compound; space group; case; method; remark; result
magnesium-doped HfO2, monoclinic P21/c polymorph, 3.12% cation-site substitution, 1.56% of O sites vacant as compensation; -; zero pressure, one Hf31MgO63 SQS; r2SCAN+rVV10; -; "beta angle of the monoclinic unit cell 99.4 °; volume/cation 34.22 Å³"
amorphous In-Ga-O with In:Ga = 1:2; -; "O atom (bonded to 2 In and 1 Ga; 3.94 Å from the defect) at interstitial H (charge +1; as a hydroxyl; nearest metals Ga at 2.3 Å, In at 2.5 Å, In at 2.5 Å, Ga at 2.7 Å and Ga at 2.9 Å)"; DFT-r2SCAN; "not checked against measurements; a learned potential made the glass; without the cell's charged background, about 0.2 eV higher per unit of positive charge; with the core hole its sign may differ"; "initial-state O 1s core-level shift (CLS) from the mean O binding energy in the defect-free film -0.31 eV; initial-state chemical shift of the O 1s XPS binding energy from the same atom's defect-free value 0.16 eV"
the reaction IrH(PF3)4(g) + SiH3N(CH3)2(g) → IrSi(s) + HN(CH3)2(g) + 4 PF3(g) + 3/2 H2(g); -; -; r2SCAN+rVV10//rev-vdW-DF2; this method missed its lab check, putting depositions too far uphill; "reaction energy (electronic) 1.68 eV; ΔG at 200 °C with each gas at 1 bar -1.70 eV; ΔG at 300 °C with each gas at 1 bar -2.34 eV; ΔG at 400 °C with each gas at 1 bar -2.98 eV"
bare monoclinic HfO2(001) substrate; -; ordered monolayer of the carboxylic acid C11H5F17O2 (R-COOH → RCOO* + H*, R = 1H,1H,2H,2H-perfluorodecyl, H* on a surface anion); BEEF-vdW on rev-vdW-DF2 geometries; "this kind of calculation missed its lab check; at one density or more, includes a rearrangement of the surface"; SAM packing density with the lowest energy per adsorbate (1.9 vs 2.53 vs 3.79) 1.90 molecules/nm²
bare Mo(110); -; "Cl atom (in Cl3W; bonded to W, and to 3 Mo of the surface) of the adsorbed product of the step WCl4* → WCl3* + Cl* (earlier: WCl5 dissociates at its bond to Cl), coverage 0.89 per nm²"; PBEsol ΔSCF on r2SCAN+rVV10 geometries; "its lab check passed, but had no case like this; the product may have lower forms"; Cl 2p3/2 XPS peak position on a Fermi-referenced binding-energy scale calibrated with one measured line 199.77 eV
H interstitial near the amorphous HfO2/amorphous In2O3 interface; -; within amorphous In2O3, 1.7 Å off interface 2, attached to 1 O in charge state q = +1, to 2 In in charge state q = -1; HISS; "one site in one model; one charge is only metastable; the same calculation in HSE06 missed its lab check"; (+1/-1) charge transition level above the VBM of amorphous In2O3 4.41 eV
isolated slab with 2 metal-atom layers built from bulk ferroelectric Pca21 Hf0.5Zr0.5O2 in the (001) orientation; -; polar along c, Hf and Zr ordered in alternate layers, positive face carrying 1 extra OH⁻ and negative face 1 extra H⁺ per 26 Å²; r2SCAN on r2SCAN+rVV10 geometries; not checked against measurements; E_rel of the parent crystal (reference: bulk monoclinic P21/c) 55.3 meV per cation
pristine platinum (111) surface; -; one impact of a neutral 14.3 eV Xe atom, incidence angle 45° from the surface normal, impact parameters 1.61 and 0.84 Å to two top-layer Pt atoms, slab at 0 K, at peak force on the projectile; RPBE on r2SCAN geometries; "not checked against measurements; one trajectory, not a mean"; potential energy with respect to the substrate at rest and the projectile at infinite separation 4.68 eV
Rh; Fm-3m; interstitial C at the 1/2⟨110⟩ edge dislocation, Burgers vector 1/2⟨110⟩, line along ⟨112⟩, glide plane (111), one defect per 9.3 Å of line; DFT-PBEsol; -; "shortest interatomic distance to C at the core 1.98 angstrom; Löwdin atomic charge of C at the dislocation core -0.60 e; distance of the lowest-energy site from the dislocation core centre 5.0 angstrom; excess Voronoi volume of its most stable site in the clean dislocation core 5.6 %"
strontium-doped HfO2, monoclinic P21/c polymorph, 3.12% cation-site substitution, 1.56% of O sites vacant as compensation; -; epitaxial constraint: polar phase (001), biaxial strain -2%, orientation of lowest energy for this phase, 1 SQS, Hf31SrO63; r2SCAN+rVV10; not checked against measurements; calculated band gap (counting any defect levels) 4.40 eV
clean (0001) surface of ruthenium; -; "reaction Ru(PhEt)(Et-chd) → Ru(PhEt)* + Et-chd* (Ru(PhEt)(Et-chd) = (1-ethyl-1,4-cyclohexadiene)(ethylbenzene)ruthenium) at a full inhibitor layer of butylphosphonic acid (bound by BuPO3H2 → PC4H10O3* + ½ H2; 5.7 per nm²), less one molecule per cell,, 1.57 nm² supercell"; r2SCAN+rVV10; "not checked against measurements; from a constrained structure, not a true saddle; the inhibitors move aside, over an unknown barrier; the reference layer relaxed to a lower form"; "transition-state energy relative to the separated reactants 6.90 eV; Ea from the adsorbed state 7.68 eV; ΔETS = ETS(with inhibitor) − ETS(without inhibitor), best site on each surface 9.01 eV"
reaction Ir(EtCp)(cod)(g) + 9/4 CH3OH(g) → Ir(s) + 15/2 C2H4(g) + 9/4 CO(g); -; cod: 1,5-cyclooctadiene; rev-vdW-DF2; this method missed its lab check, putting depositions too far uphill; "reaction energy (electronic) 5.82 eV; ΔG at 200 °C with each gas at 1 bar -0.19 eV; ΔG at 300 °C with each gas at 1 bar -1.30 eV; ΔG at 400 °C with each gas at 1 bar -2.40 eV"
AlCpI2 adsorbed on Al-terminated θ-CuAl2(001); -; -; detailed balance with unit sticking on RPBE//rev-vdW-DF2; "the same calculation in rev-vdW-DF2 missed its lab check on binding energies; an adsorbate has partly split"; "lg(k_des/s⁻¹) at T = 200 °C 6.5; lg(k_des/s⁻¹) at T = 300 °C 8.3; lg(k_des/s⁻¹) at T = 400 °C 9.5"
clean (111) surface of copper; -; "reaction [C2F3O2]* + Ru(tmm)(CO)3 → [C2F3O2]Ru(tmm)(CO)2* + CO (Ru(tmm)(CO)3 = tricarbonyl(trimethylenemethane)ruthenium) at a full inhibitor layer of CF3COOH (bound by CF3COOH → C2O2F3* + ½ H2; 6.1 per nm²), 1.48 nm² supercell"; r2SCAN+rVV10; a spectator ligand has slipped on or left its metal; "dTS(Ru–O), reacting atoms 2.22 angstrom; dTS(Ru–C), reacting atoms 3.26 angstrom"
S(O)H → SH + O (gas phase); -; -; r2SCAN-D4//ωB97X-D3(BJ); not checked against measurements; BDE at 0 K 4.38 eV
a single Cu adatom on Au(111); -; -; r2SCAN+rVV10; -; "shortest distance to an Au atom at the most stable adsorption site 2.49 angstrom; vertical adatom height in the most favourable adsorption site, referenced to the clean surface's outermost atom 1.77 angstrom; net Bader charge at the lowest-energy adsorption site 0.31 e; adatom local spin magnetic moment, magnitude, by Hirshfeld analysis at the energetically most favourable site 0.00 Bohr magnetons; E(hcp) − E(fcc) 0.029 eV"